First-principles data

According to LDA, ordered Mn3Al0.5Ga0.5N (#225) has a net magnetic moment μ of 0.7 μB/atom.

At the HSE06 level, AlB2P2Sb (#156) (keeping the GaB2P2Sb lattice) shows a calculated minimum direct band gap of 1.327 eV.

According to PET-MAD-S 1.6 (machine-learned potential), the cesium iridium sulfide CsIrS2 (#194) has a volume per atom of 22 Å³ per atom.

At the optB88-vdW level, intermetallic LaZnGa (#46) (remark: doubtful: it includes the strain energy of another functional's geometry) shows a ΔHf of -0.5 eV atom⁻¹.

According to PET-MAD-S 1.6 (machine-learned potential), SrCaNI (R3m) has a lowest ω_opt(Γ) (< 0 if imaginary) of 71.76 cm-1, an isotropic average of the lattice thermal conductivity tensor at 300 K of 2.907 W/m-K, a phonon thermal conductivity perpendicular to the c-axis at 300 K of 3.270 W/m-K, a c-axis lattice thermal conductivity at 300 K of 2.180 W/m-K and a directionally averaged lattice thermal conductivity at 300 K without isotope scattering of 2.911 W/m-K.

According to HSE06, ZrAgIn (F-43m) has an a of 6.467 Å, a density of 7.709 g/cm3, a ⟨dNN⟩ of 2.800 Å and an average distance from Zr to its 4 nearest neighbors of 2.800 Å.

According to DD-r2SCANH, 2H-SnS2 (P-3m1) (-4.5% biaxial strain in the (0001) plane) has a calculated minimum direct band gap of 3.030 eV. In the lab, unstrained SnS2 (CdI2 type (C6), P-3m1) shows a smallest direct gap of 2.88 eV (direct transition, optical absorption).

At the BEEF-vdW level, LiGaS2 (I-42d) shows a hole effective mass (harmonic mean over directions) of 0.658 m_e, a C11 of 65.24 GPa, a C12 of 28.50 GPa, a C13 of 37.36 GPa and a C33 of 65.79 GPa.

According to r2SCAN+D3(BJ), the zirconium molybdenum sulfide ZrMoS4 (#59) (+3.6% axial strain along [100] at fixed cross-section) has a ⟨dNN⟩ of 2.461 Å, a minimum distance from Mo to its nearest neighbors of 2.443 Å and a maximum distance from Mo to its first-shell neighbors of 2.447 Å.

According to HISS+SOC, VZn2Al (P4/mmm) (remark: without LO-TO splitting) has a highest optical phonon frequency at Γ of 346 cm-1.

At the r2SCAN level, Li2TlAsI6 (#148) shows a static dielectric constant ε0 of 21.

At the HSE06 level, CsAlSe3 (Cc) (+1.6% biaxial strain in the (001) plane, other dimensions held) shows a ⟨dNN⟩ of 2.654 Å.